First-principles data

CHC* + O* → C2* + OH* on Mo(321) by RPBE//rev-vdW-DF2 (remark: not checked against measurements) → ΔE of reaction with adsorbates at infinite separation 0.42 eV
clean Pt(111), MoO2Cl2 adsorbed on a full inhibitor layer of ethanol (bound by EtOH → C2H5O* + ½ H2; 4.2 per nm²), less one molecule per cell,, lateral cell area: 1.67 nm² by transition-state theory on r²SCAN+rVV10 (remark: not checked against measurements; with estimated vibrations) → molecular desorption activation energy from the local Arrhenius slope at 400 °C 0.98 eV, log10 A (s⁻¹), molecular desorption, 400 °C 16.9, 250 °C rate constant for desorption as the intact molecule, as log10(k/s⁻¹) 7.4, 400 °C rate constant for desorption as the intact molecule, as log10(k/s⁻¹) 9.5, 550 °C rate constant for desorption as the intact molecule, as log10(k/s⁻¹) 10.9
O diffusion along the coincidence interface of Rh(111) with O-terminated α-quartz SiO2(0001), 13:4 coincidence cell, rotation angle 13.9°, SiO2 strained by -1.5% and -1.5% by DFT-r2SCAN (remark: this method missed its lab check; an idealized interface) → Em(O_i) along [-101] 1.67 eV, Em(O_i) along [1-21] 1.67 eV
clean Cu(111), reaction [C12H28NSi]* + Hf(NMe2)4 → NMe2* + [C12H28NSi]Hf(NMe2)3* (Hf(NMe2)4 = tetrakis(dimethylamido)hafnium) at a full inhibitor layer of (dimethylamino)dimethyl(octyl)silane (bound by SiMe2(nOct)(NMe2) → SiC12H28N* + ½ H2; 1.3 per nm²), surface cell area 1.48 nm², p = 10 Pa by transition-state theory on optB88-vdW//r²SCAN+rVV10 (remark: not checked against measurements; an unconfirmed saddle; with estimated vibrations) → log k (base 10, k in s⁻¹) for the surface reaction from the adsorbed state at 250 °C -7.7
gaseous ZnEt2(NMe3), name: diethyl(trimethylamine)zinc by ωB97M-V//ωB97X-D3(BJ) → C 2p character of the vertically ionized orbital 78 %, H 1s character of the vertically ionized orbital 10 %, C 2s character of the vertically ionized orbital 6 %, contribution from outside the free atoms' occupied shells to the orbital emptied by vertical ionisation 4 %, RMS radius of the vertically ionized orbital 2.2 Å
bare NiSi(010), in the setting Pnma, whose b is the shortest axis, F atom (bonded to Si of the surface) of reacted hexafluorobutadiene (split into C4F5 (on Ni and Si) and F (on Si)), coverage 0.89 per nm² by RPBE ΔSCF on r²SCAN+rVV10 geometries (remark: not checked against measurements; the thin slab distorts; the surface is metastable, as it has a lower form; other products may be lower) → F 1s binding energy shift relative to F bonded to C in gas-phase C4F6 (1.35 Å from its heavy neighbor), with the adsorbate-free surface's work function added -4.07 eV
the gas-phase reaction Al(CH3CH(CH2)CH3)2(CH3) → AlH(CH3CH(CH2)CH3)(CH3) + CH3C(CH2)CH3 by rev-vdW-DF2//PBE0-D3(BJ) (remark: the same calculation in ωB97M-V missed its lab check) → ΔrH(298 K) 93.0 kJ mol⁻¹
Cl substituting for Si at the coincidence interface of C54 TiSi2(001) with Ti-terminated TiN(111), most stable site, one solute atom per 1.38 nm², matched at 7:19 surface cells, rotated by 4.2°, TiN strained by -3.1% and -3.6%, with a the shortest axis and c the longest by DFT-r2SCAN (remark: an idealized interface, with no sites tried inside the TiN; may not be fully relaxed; the host has moments that may be an artifact; the interface was relaxed in a higher electronic state) → nearest Ti neighbor distance of the Cl solute 2.39 Å, nearest Si neighbor distance of the Cl solute 2.72 Å, Bader charge of solute Cl -0.92 e, local magnetic moment of the Cl solute from Hirshfeld analysis 0.00 Bohr magnetons, Cl solute Voronoi volume 14.8 Å3
bare TiN(100), reaction Ru(EtCp)2 → C14H17Ru* + H* (by C-H scission, on the surface's metal atoms; Ru(EtCp)2 = bis(ethylcyclopentadienyl)ruthenium) at a full inhibitor layer of bis(dimethylamino)dimethylsilane (bound by SiMe2(NMe2)2 → SiC4H12N* + C2H6N*; 1.1 per nm²), 1.78 nm² cell, gas at 10 Pa by transition-state theory on rev-vdW-DF2//r²SCAN+rVV10 (remark: not checked against measurements; from a constrained structure, not a true saddle; other bonds change too; with estimated vibrations) → log10 of the backward rate constant (s⁻¹) at 250 °C 10.6
Mg-substituted m-phase Hf0.5Zr0.5O2 (P21/c) with a Mg cation fraction of 3.12% and a compensating O-vacancy fraction of 1.56%, film constrained in plane to the (001) net of the polar phase, biaxially strained by -1%, own lowest-energy orientation, alloy modeled by one Zr16Hf15MgO63 SQS by HSE06 on r²SCAN+rVV10 geometries (remark: not checked against measurements) → calculated band-gap energy (counting any defect levels) 5.47 eV
the third transition state in the aqueous cleavage of the Si-O bond of Si(OSiH3)2(CH3)-OSiH3 (a cluster model of a low-k organosilicate) by water, 3 further explicit waters, in pure water, associative path; at this point: Si-O breaks and 3 H transfers by ωB97M-V/SMD//B3LYP-D4 → Si-O Wiberg bond order (bond to the leaving group) 0.47, IAO atomic charge at the Si centre 1.76 e, IAO charge on the leaving O -0.99 e
hydroxylated (-111) surface of monoclinic HfO2 with 2.3 terminal and 2.3 bridging OH groups per nm², C atom (in C11H13Hf; bonded to 3 H and Hf) of the adsorbed product of the step O-H* + HfCp2Me2 → O-Hf(C5H5)2Me* + CH4, surface coverage 0.76 nm⁻² by r²SCAN+rVV10 (remark: the product may have lower forms) → smallest bond length d(C–H) 1.09 Å, longest C–H bond 1.10 Å, r(C-Hf) 2.27 Å, height above the topmost non-hydrogen atom of the adsorbate-free surface 1.1 Å
fragmentation of an isolated TaCl5(C2H4) molecule into TaCl5⁻ and C2H4 upon electron attachment by B2GP-PLYP-D3(BJ)//ωB97X-D3(BJ) (remark: not checked against measurements) → 0 K thermochemical threshold energy -2.11 eV
amorphous oxide of In and Zn in the atomic ratio 1:3, Zn atom (bonded to 4 O; 3.45 Å from the defect) at an O vacancy (charge 0; the missing O was bonded to 2 In and 2 Zn; nearest metals In at 1.7 Å, Zn at 2.3 Å, In at 2.5 Å, Zn at 2.6 Å and Zn at 3.1 Å) by HSE06 on r²SCAN geometries (remark: such values missed their lab check; a learned potential made the glass; it may ionize in a larger cell; includes a lasting rearrangement of the glass; the sign means little, as η is near 1) → ⁶⁷Zn quadrupole coupling C_Q (eQV_zz/h) -17.8 MHz
gaseous Pd(OAc)⁺, singlet, cation of: (acetato)palladium by ωB97X-D3(BJ) → ZPE 1.383 eV, lowest harmonic wavenumber ν̃_min 37 cm⁻¹, highest vibrational frequency in the harmonic approximation 3192 cm⁻¹
reaction Zr(cyclo[CCHCHCHCH])(N(CH3)2)3* → Zr(N(CH3)2)3* + cyclo[CCHCHCHCH]* on Si-terminated ZrSi2(021) (axes c < a < b) by rev-vdW-DF2 (remark: this method puts whole depositions too far uphill) → ΔE of reaction with adsorbates at infinite separation -0.06 eV